Be₂Ni₃Si₂ (R3m, rhombohedral)
functional: r2SCAN
resistivity at 300 K: 8.5 μΩ cm

Ga₂Ca₂O₅ (Pnma, orthorhombic)
functional: HSE06
formation energy: -2.46 eV/atom

Sn₂PbS₅ (Pnma, orthorhombic)
functional: r²SCAN+rVV10
formation energy: -0.53 eV/atom

Al₂Ga₃NdLa₂O₁₂ (001) (I4₁/acd, tetragonal)
functional: r2SCAN
remark: may be polar
surface energy: 1.88 J/m2

Na₃MgFe₂P₃O₁₂ (C2/c, monoclinic)
functional: r²SCAN+U
largest atomic moment: 3.43 μB
magnetisation: 0.00 T
lead of parallel spins over the best other order: -3.5 meV per magnetic atom

Cs2PbSi (P-42c), temperature: 300
functional: r2SCAN
lattice thermal conductivity in its best direction at 300 K by the Boltzmann equation in r2SCAN: 0.21 W/(m K)
mean lattice thermal conductivity with one isotope of each element at 300 K by the Boltzmann equation in r2SCAN: 0.20 W/(m K)
share of the heat-carrying phonons' scattering that is by four-phonon collisions at 300 K by the Boltzmann equation in r2SCAN: 9.3 %
free path beyond which half of the heat is carried at 300 K by the Boltzmann equation in r2SCAN: 19.7 nm
lattice thermal conductivity along a at 300 K by the Boltzmann equation in r2SCAN: 0.19 W/(m K)
lattice thermal conductivity along b at 300 K by the Boltzmann equation in r2SCAN: 0.19 W/(m K)

Mo₃MgTe₄I₄ (R3m, rhombohedral)
functional: r²SCAN+rVV10
shear modulus: 21 GPa
Young's modulus: 52 GPa

Cd8Te7Se (F-43m)
functional: phonons at Γ and the response to a field (r²SCAN+rVV10)
static permittivity, as AMSET was given it: 10.5
polar phonon's effective energy: 21 meV

TaMg₃N₃F (Pm3̄m, cubic)
functional: r2SCAN
width of the clear window above the lowest plasmon: 1.61 eV
width of the hyperbolic range of photon energy: 0.00 eV
chroma C*: 58
lightness L*: 50
redness a*: 38
yellowness b*: 44

V₅Nb₃O₂₀ (P1, triclinic)
functional: r²SCAN+U, of the electrons alone, at long wavelengths
birefringence: 0.236
refractive index: 2.215

HfTaN3 (R-3), wavelength: 355, thickness: 2000, diameter: 80, bias: 5, gap: HSE06, bands: semilocal, permittivity: 11.3
functional: AMSET (on r²SCAN's bands)
remark: with an input set by hand
mobility of electrons in the photodiode: 118.2 cm²/(V s)
mobility of holes in the photodiode: 48.7 cm²/(V s)

BeNd₂BaO₅ (I4/mcm, tetragonal)
functional: r2SCAN
remark: 4f moments left out
magnetic moment: 0.00 μB/atom

Tl3MoF6 (P21/c), gap: HSE06, wavelength: 215, thickness: 500
functional: r²SCAN+U with independent particles and HSE06's gap, at long wavelengths
long-wave refractive index by independent particles: 1.87
long-wave birefringence by independent particles: 0.048

Co₅V₃TiScLi₃Ge₅ (Cm, monoclinic)
functional: r²SCAN+rVV10
volume: 12.7 Å³/atom

Hg₅Ag₂GeS₈ (I4̄m2, tetragonal)
functional: r²SCAN+rVV10
volume: 24.4 Å³/atom

Pt₄TiZr₂Hf (Cm, monoclinic)
functional: r2SCAN
theoretical band gap: 0.00 eV

WSCl₂ (C2/m, monoclinic)
functional: r²SCAN+U+rVV10
largest atomic moment: 1.79 μB
magnetisation: 0.00 T
lead of parallel spins over the best other order: -327 meV per magnetic atom

tetragonal pentatungsten trisilicide
functional: r2SCAN
shear modulus: 107 GPa
Young's modulus: 284 GPa

Cd₂Cs₄GeSiTe₈ (112̄) (Cc, monoclinic)
functional: r²SCAN+rVV10
surface energy: 0.24 J/m2

PbSr₃SeS₃ (P4/nmm, tetragonal)
functional: r²SCAN+rVV10
magnetic moment: 0.00 μB/atom

ThCr2Si2-type Ni₂SmAs₂
functional: r²SCAN+rVV10
density: 8.63 g/cm³
energy above competing phases: 25 meV/atom
states at Fermi level: 0.34 per eV per atom

Zr₂Sc₃N₄ (101̄7) (R3̄m, rhombohedral)
functional: r2SCAN
work function: 2.66 eV

BeAg₂Te₂ (Fdd2, orthorhombic)
functional: r²SCAN+rVV10
density: 6.76 g/cm³
cohesive energy: 3.20 eV/atom

SnIr₂LiGe₂ (P6₃/mmc, hexagonal)
functional: PBEsol
magnetic moment: 0.00 μB/atom

trirutile Fe₂LiF₆ (P4₂nm, tetragonal), temperature: 300, grain: 50
functional: r²SCAN+U
remark: without scattering by spins
lattice thermal conductivity in its best direction at 300 K by the Boltzmann equation in r2SCAN+U: 3.51 W/(m K)
mean lattice thermal conductivity with one isotope of each element at 300 K by the Boltzmann equation in r2SCAN+U: 3.27 W/(m K)
lattice thermal conductivity along a at 300 K by the Boltzmann equation in r2SCAN+U: 3.51 W/(m K)
lattice thermal conductivity along b at 300 K by the Boltzmann equation in r2SCAN+U: 3.51 W/(m K)
lattice thermal conductivity along c at 300 K by the Boltzmann equation in r2SCAN+U: 2.75 W/(m K)

Al₁₆Sb₁₅Te (I4̄3m, cubic)
functional: r2SCAN
mean linear thermal expansion at 300 K in the full quasi-harmonic approximation by r2SCAN: 5.6 10⁻⁶/K
share of the positive part of the expansion at 300 K that modes with a negative Grüneisen parameter cancel, by r2SCAN: 23 %

Rh₅CsS₈ (C2/m, monoclinic), treated as non-magnetic
functional: r2SCAN
formation energy: -0.68 eV/atom

ZnAlIrO4 (Imma)
functional: DD-r²SCANH with spin-orbit coupling
theoretical band gap: 3.28 eV

In₂C₃Te₃ (0001) (P3̄m1, trigonal)
functional: r²SCAN+rVV10
surface energy: 0.13 J/m2

V₄C₃ (201) (Cmmm, orthorhombic)
functional: PBEsol
work function: 4.35 eV

Ac₂OTe₄ (Amm2, orthorhombic)
functional: r2SCAN
width of the clear window above the lowest plasmon: 0.00 eV
width of the hyperbolic range of photon energy: 2.23 eV
chroma C*: 46
lightness L*: 81
redness a*: -7
yellowness b*: 45

Mo₇TaK₈O₂₄ (Pm3̄m, cubic)
functional: r2SCAN
contrast of the reflectance between polarisations at 633 nm: 0 points
mean ε2 of the transitions between bands from 800 to 2500 nm: 0.9
mean absorption of a small sphere in water from 700 to 1350 nm: 45.3 μm² per μm³
mean absorption of a small sphere in water from 400 to 700 nm: 4.9 μm² per μm³